Crystal & Symmetry & Case & Functional & Remark & Result \\
\hline
O$_{8}$Ti$_{5}$ & Cm, No. 8 & - & r2SCAN & - & ΔH$_{f}$ -3.16 eV per atom \\
NiO$_{3}$Pt & R$\bar{3}$, No. 148 & temperature: 300, mass of: Pt, mass: 58.7 & Boltzmann equation in r²SCAN+U, with Pt's mass set to 58.7 & without scattering by spins & directionally averaged κ$_{L}$ at 300 K from the r2SCAN+U phonon BTE with one element's mass altered 24.93 W/m·K; phonon thermal conductivity κ$_{ph}$ in the best heat-conducting direction at 300 K with the mass of one atomic species altered (Boltzmann transport, r2SCAN with a Hubbard U correction) 27.41 W/m·K; smallest principal value of the lattice thermal conductivity tensor at 300 K from the Boltzmann transport equation with r²SCAN+U and a modified mass for one element 19.98 W/m·K; κ$_{L}$,max/κ$_{L}$,min at 300 K with the mass of one element modified (r²SCAN+U, BTE) 1.37; mean lattice thermal conductivity κ$_{l}$ at 300 K with all elements monoisotopic and one assigned a different mass (Boltzmann transport, r2SCAN with a Hubbard U) 25.40 W/m·K; r²SCAN+U phonon BTE thermal conductivity in the a direction at 300 K with a modified mass for one atomic species 27.41 W/m·K \\
Al$_{2}$O$_{4}$Pd & I$\bar{4}$2d, No. 122 & - & a learned potential, quasi-harmonic to first order, on a structure that the potential relaxed and DFT didn't & - & thermal expansion coefficient along the c axis at 300 K from a machine-learned potential 1.0 ×10⁻⁶ K⁻¹ \\
Bi2MnFeO6 & P1 & (101) surface & r2SCAN & - & E$_{surf}$ 0.72 J m-2 \\